First-principles data

Q: What does PBEsol give for a (110)-oriented CuSScSe₂Sr surface [Cmcm, no. 63] (11.2 Å thick layer)?
A: The ionization energy is 4.72 eV.

Q: What does PBEsol give for a (110)-oriented MgTe₃Zn₂ surface [C222₁, no. 20] (5.9 Å thick layer)?
A: The ionization energy is 5.64 eV.